Simulation summary

Within r2SCAN meta-GGA, CsNdO2 (space group P6_3/mmc, #194) (temp. 600 K) is found to have a frequency below which heat is carried in 100 nm grains (50%) of 76 cm-1 and a frequency below which heat is carried in 100 nm grains (90%) of 164 cm-1.
Ba3Cu2Er2O10Pt (space group C2/m, #12) (temp. 600 K) was studied in r2SCAN meta-GGA, where its frequency below which heat is carried in 100 nm grains (50%) equals 56 cm-1 and its frequency below which heat is carried in 100 nm grains (90%) equals 289 cm-1.
Hg2GeO4 (space group Fddd) (at 600 K) was studied in r2SCAN+rVV10, where its frequency below which heat is carried in 100 nm grains (50%) equals 47 cm-1 and its frequency below which heat is carried in 100 nm grains (90%) equals 179 cm-1.
BiCa2GaO6 (space group P2_1/c, #14) (temp. 300 K) was studied in r2SCAN meta-GGA, where its frequency below which heat is carried in 100 nm grains (50%) equals 77 cm-1 and its frequency below which heat is carried in 100 nm grains (90%) equals 279 cm-1.
Sc2Te (space group Pnma, #62) (temp. 600 K) was studied in r2SCAN meta-GGA, where its frequency below which heat is carried in 100 nm grains (50%) equals 49 cm-1 and its frequency below which heat is carried in 100 nm grains (90%) equals 109 cm-1.
BeCdSe2 (space group I-42d, #122) (temp. 600 K) was studied in r2SCAN meta-GGA, where its frequency below which heat is carried in 100 nm grains (50%) equals 44 cm-1 and its frequency below which heat is carried in 100 nm grains (90%) equals 156 cm-1.
Within r2SCAN meta-GGA, CaGaIrO6 (space group P-31c, #163) (temp. 300 K) is found to have a frequency below which heat is carried in 100 nm grains (50%) of 64 cm-1 and a frequency below which heat is carried in 100 nm grains (90%) of 171 cm-1.
Within r2SCAN+U, Fe2GeO4 (space group I41/a) (at 600 K) is found to have a frequency below which heat is carried in 100 nm grains (50%) of 105 cm-1 and a frequency below which heat is carried in 100 nm grains (90%) of 235 cm-1.